DFT results

With transition-state theory on r²SCAN+rVV10 with PBEsol's prefactor, we obtain for a single Al adatom at a B-type step on Al(111) with 50% Co in the edge row, at every other site (remark: this method missed its lab check on barriers; the adatom is metastable, as it's lower once it enters or rearranges the surface; the adatom is partly embedded, or the surface buckles under it; the slab's magnetism may be an artefact; the clean slab's structure differs between functionals; the added element's arrangement is assumed) a ledge-diffusion hop rate per path along the step bottom at 25 °C of 0.0022 s⁻¹, a ledge-diffusion hop rate per path along the step bottom at 100 °C of 2.7 s⁻¹, a ledge-diffusion hop rate per path along the step bottom at 250 °C of 9000 s⁻¹ and a ledge-diffusion hop rate per path along the step bottom at 400 °C of 810000 s⁻¹.
Calculations on isolated Mn(ads) at step B (triangular microfacet) of Mg(0001) with transition-state theory on r²SCAN+rVV10 (remark: this method missed its lab check on barriers) yield a ledge-diffusion hop rate per path along the step bottom at 25 °C of 2.5e+09 s⁻¹, a ledge-diffusion hop rate per path along the step bottom at 100 °C of 9.4e+09 s⁻¹ and a ledge-diffusion hop rate per path along the step bottom at 250 °C of 4.3e+10 s⁻¹.
Calculations on isolated W(ads) at step B (triangular microfacet) of Ir(111) with transition-state theory on PBEsol with r²SCAN+rVV10's prefactor (remark: the same calculation in r2SCAN+rVV10 missed its lab check on barriers; the adatom is metastable, as it's lower once it enters or rearranges the surface; the prefactor is assumed, and may be tenfold off) yield a ledge-diffusion hop rate per path along the step bottom at 25 °C of 3.4e-06 s⁻¹, a ledge-diffusion hop rate per path along the step bottom at 100 °C of 0.014 s⁻¹, a ledge-diffusion hop rate per path along the step bottom at 250 °C of 180 s⁻¹ and a ledge-diffusion hop rate per path along the step bottom at 400 °C of 34000 s⁻¹.
With transition-state theory on PBEsol, we obtain for a single Mg adatom at a densely packed step edge of Ta(110) (remark: the same calculation in r2SCAN+rVV10 missed its lab check on barriers; only a scale, as the barrier is under 3 kT) a ledge-diffusion hop rate per path along the step bottom at 400 °C of 2e+11 s⁻¹.
Calculations on a single Mg adatom at an A step (with a square microfacet) of Ti(0001) with transition-state theory on r²SCAN+rVV10 with PBEsol's prefactor (remark: this method missed its lab check on barriers; only a scale, as the barrier is under 3 kT) yield a ledge-diffusion hop rate per path along the step bottom at 400 °C of 1.5e+11 s⁻¹.
With transition-state theory on PBEsol with r²SCAN+rVV10's prefactor, we obtain for a single Co adatom at an A step (with a square microfacet) of Zn(0001) (remark: the same calculation in r2SCAN+rVV10 missed its lab check on barriers; the adatom is metastable, as it's lower once it enters or rearranges the surface; only a scale, as the barrier is under 3 kT) a ledge-diffusion hop rate per path along the step bottom at 25 °C of 9.7e+11 s⁻¹, a ledge-diffusion hop rate per path along the step bottom at 100 °C of 1.3e+12 s⁻¹, a ledge-diffusion hop rate per path along the step bottom at 250 °C of 1.9e+12 s⁻¹ and a ledge-diffusion hop rate per path along the step bottom at 400 °C of 2.3e+12 s⁻¹.
Calculations on a single Ru adatom at a densely packed step edge of Nb(110) with transition-state theory on PBEsol (remark: the same calculation in r2SCAN+rVV10 missed its lab check on barriers; the adatom is metastable, as it's lower once it enters or rearranges the surface) yield a ledge-diffusion hop rate per path along the step bottom at 25 °C of 47000 s⁻¹, a ledge-diffusion hop rate per path along the step bottom at 100 °C of 1.6e+06 s⁻¹, a ledge-diffusion hop rate per path along the step bottom at 250 °C of 8.9e+07 s⁻¹ and a ledge-diffusion hop rate per path along the step bottom at 400 °C of 8.3e+08 s⁻¹.
With transition-state theory on RPBE with PBEsol's prefactor, we obtain for isolated Ag(ads) at step B (triangular microfacet) of Hf(0001) (remark: the same calculation in r2SCAN+rVV10 missed its lab check on barriers) a ledge-diffusion hop rate per path along the step bottom at 25 °C of 5.1e+06 s⁻¹, a ledge-diffusion hop rate per path along the step bottom at 100 °C of 6e+07 s⁻¹, a ledge-diffusion hop rate per path along the step bottom at 250 °C of 9.9e+08 s⁻¹ and a ledge-diffusion hop rate per path along the step bottom at 400 °C of 4.7e+09 s⁻¹.